Calculated properties

Calculations on the reaction H₂O + Al(OH)₂(NHAl(OH)₂(H₂O))(H₂O) → Al(OH)₂(NH₂)(H₂O) + Al(OH)₃(H₂O) in water (undissociated molecules at 1 mol/L in pure water, no explicit solvent) with r²SCAN-D4/SMD//B3LYP-D4 (remark: checked against only a few measurements) yield a Gibbs energy of reaction at 25 °C of -31.2 kJ/mol.

Calculations on the process H₂O + GeH(OH)(GeH₃)₂ → GeH₄ + GeH(OH)₂(GeH₃) in the aqueous phase (undissociated molecules at 1 mol/L in pure water, no explicit solvent) with LC-ωPBE-D3(BJ)/SMD//B3LYP-D4 (remark: checked against only a few measurements) yield a Gibbs energy of reaction at 25 °C of -14.8 kJ/mol.